Calculated properties

Calculations on Au$_2$InBi$_2$ intermetallic in P6$_3$/mmc with r2SCAN+rVV10 yield a volume of 25.8 Å³/atom.
With r2SCAN, we obtain for Ca$_2$H$_2$(CN$_2$) in P$\bar{3}$m1 a volume of 13.9 Å³/atom.
Calculations on Ba$_2$MgAl$_2$ intermetallic in C2/m with r2SCAN yield a volume of 33.9 Å³/atom.
With r2SCAN+rVV10, we obtain for NdHoGeCl2 in P3m1 a volume of 27.0 Å³/atom.
With r2SCAN+rVV10, we obtain for Zr$_2$TiTe$_6$ (zirconium titanium telluride) in C2/m a volume of 29.7 Å³/atom.
With r2SCAN, we obtain for SrMg2Rh in Cmcm a volume of 24.5 Å³/atom.
With r2SCAN, we obtain for SrPt$_6$Al$_{12}$ intermetallic in R$\bar{3}$m a volume of 17.2 Å³/atom.
Calculations on RbLiCo$_2$Br$_8$ (rubidium lithium cobalt bromide) in P$\bar{1}$ with r2SCAN+U+rVV10 yield a volume of 29.1 Å³/atom.
With r2SCAN+U, we obtain for Ag1 Ni1 O4 in P$\bar{1}$ a volume of 10.7 Å³/atom.
With r2SCAN, we obtain for B2 Se1 Ti5 in I4/mcm a volume of 13.3 Å³/atom.
Calculations on Ag7PaSe6 in R3 with r2SCAN yield a volume of 24.0 Å³/atom.
Calculations on RbTi2Br6 in C2/m with r2SCAN+U+rVV10 yield a volume of 33.6 Å³/atom.